WS2, sheet, +2% biaxial strain in its plane
functional: PBEsol
calculated Eg (direct): 1.669 eV

orthorhombic W₂CrS₆O₃ (Cmmm), same cell size and shape as W₂MoS₆O₃
functional: PBE
remark: doubtful
mean density of states in a window of roughly ±0.4 eV centred on EF: 0.715 states/eV per atom

rhombohedral BVC₂ (R3m)
functional: PBE
average volume per atom: 9.0 A^3/atom

monoclinic Pd₂Ir₂GeSi₃ (Pm)
functional: PET-OMat-S (machine-learned potential)
GH: 70.93 GPa
Young's modulus (Voigt–Reuss–Hill average): 185.7 GPa
Poisson's ratio (Voigt–Reuss–Hill average): 0.309
longitudinal sound velocity vl (polycrystalline): 5.002 km/s
transverse elastic wave velocity in the polycrystal: 2.631 km/s
Debye temperature from elastic constants: 353.0 K

PdHgPb4 (I422)
functional: PET-OMat-S (machine-learned potential)
remark: without LO-TO splitting
ω_max(Γ): 129 cm-1

tetragonal Lu₄Sb₂O (I4/mmm)
functional: PBE
average volume per atom: 23.0 A^3/atom

Sr2CaF6 (Immm), at 15 GPa
functional: PBEsol
average volume per atom: 13.0 A^3/atom

C15 TaV₂ (Fd3̄m), +3.6% (001) biaxial strain
functional: PBE
mean density of states in a window of roughly ±0.2 eV centred on EF: 1.204 states/eV per atom
strain-induced change in total energy: 22.76 meV per atom
mean in-plane normal stress in the tension-positive convention: 7.269 GPa

tetragonal LaBiAl₂O₆ (P4₂/mcm), -3% (001) biaxial strain
functional: r2SCAN+D3(BJ)
harmonic mean of the directional hole effective masses: 0.548 mₑ
strain-induced change in total energy: 24.70 meV per atom
mean in-plane normal stress in the tension-positive convention: -12.69 GPa

tetragonal AgO (silver(II) oxide) (P4₂/mmc), +1.5% (001) biaxial strain
functional: r2SCAN
lowest q = 0 optical phonon frequency ν_opt (minus sign if imaginary): 118.3 cm-1

orthorhombic GdCo₄Sn₄Ge₂ (Fmm2)
functional: PBE+U
calculated band gap on the k-point mesh, which may exceed the true gap (0 if below 0.1 eV): 0.00 eV

monoclinic ordered MoSe₀.₂₅Te₁.₇₅ (Pm), +1.5% (001) biaxial strain
functional: rev-vdW-DF2
remark: doubtful
average electron effective mass: 0.83 mₑ